Compound	Symmetry	System	Method	Remark	Result
gaseous V(SH)4	-	name: tetrakis(sulfanyl)vanadium	ωB97M-V//ωB97X-D3(BJ)	-	ΔE_relax (cation, neutral geometry → cation geometry) -0.33 eV; E(anion, optimized) − E(anion, neutral geometry) -0.49 eV
H2O adsorbed on dried amorphous SiO2, with strained, exposed Si and 1.4 free OH per nm²	-	coverage 0.69 per nm², intact	RPA@PBEsol//r2SCAN+rVV10	the same calculation in CCSD(T)-corrected RPA+rSE missed its lab check; one small patch, and a learned potential made the glass; the surface is metastable, as it has a lower form; at best metastable, as a reacted form is lower in r2SCAN+rVV10	adsorbate binding energy E_b (more negative = stronger binding) -0.95 eV
Cu₂Al₃	P3̄m1	monocrystalline with (112̄0) top facet, current flow in the plane of that facet and normal to [0001], zero surface specularity	r2SCAN + a Boltzmann size-effect model	not checked against measurements; its bulk resistivity comes from a calculation that missed its lab check	thin-film resistivity at 295 K and 5 nm thickness 18.2 uOhm cm; thin-film resistivity at 295 K and 10 nm thickness 12.5 uOhm cm; thin-film resistivity at 295 K and 20 nm thickness 9.33 uOhm cm
Cl dopant at the O site of amorphous In-Ga-O with cation ratio In:Ga = 1:1	-	averaged over sites	DD-PBE0	a learned potential made the glass; not checked against measurements	ΔE for filling V_O with ½Cl₂ (q = +2 → +1, E_F = E_CBM, negative if favorable) -2.27 eV
gas-phase dissociative electron attachment e⁻ + Nb(NtBu)(NEt2)2 → Nb(NEt2)2⁻ + NtBu	-	-	B2GP-PLYP-D3(BJ)//ωB97X-D3(BJ)	not checked against measurements; the double hybrid and the other functionals disagree; spin-contaminated	thermochemical onset at 0 K 5.72 eV
monoclinic ZrO2	P21/c	Cu on Zr's site, charge -2, spin 1/2, about C1 symmetry, nucleus: O with 1 Cu at 1.96 Å and 3 Zr at 2.13 to 2.25 Å, 1.96 Å from the atom with the most spin	HSE06 hybrid DFT	-	isotropic ¹⁷O hyperfine constant A_iso -33.6 MHz; electron–nuclear dipolar coupling constant T for ¹⁷O (A∥ = A_iso + 2T) -8.52 MHz; ¹⁷O quadrupole coupling constant -1.43 MHz; quadrupolar asymmetry parameter η_Q 0.33; integrated spin magnetization in the atom's Voronoi volume 0.045 electrons; local s-channel spin population (PAW-sphere projection) 0.004 electrons
amorphous oxide of Ga and Zn in the atomic ratio 1:1	-	O atom (bonded to 2 Ga and 1 Zn; 3.82 Å from the defect) at interstitial H (charge -1; as a hydroxyl; nearest metals Zn at 2.3 Å, Ga at 2.3 Å, Ga at 2.5 Å, Ga at 3.2 Å and Zn at 3.3 Å)	LAK on r2SCAN geometries	such values missed their lab check; a learned potential made the glass; it may ionize in a larger cell; metals trap two of the electrons, and in HSE06 such forms are almost never as stable as charge +1; includes a lasting rearrangement of the glass	¹⁷O quadrupole coupling constant (C_Q) 3.85 MHz
Pca2₁ Hf₀.₅Zr₀.₅O₂ with 12.5% Al on cation sites and 6.25% F on anion sites	-	zero stress, single Hf₁₄Zr₁₄Al₄O₆₀F₄ SQS, single domain, axis 1 ∥ long axis, axis 3 ∥ P (fluorite reference)	r2SCAN+rVV10	not checked against measurements; a more distorted form of the stress-free polar phase is lower; uncertain, as one strain is very soft	piezoelectric coefficient d33 -2.4 pm/V; piezoelectric coefficient d31 -8.0 pm/V; piezoelectric coefficient d32 -1.4 pm/V; piezoelectric coefficient d15 -11.2 pm/V; piezoelectric coefficient d24 7.5 pm/V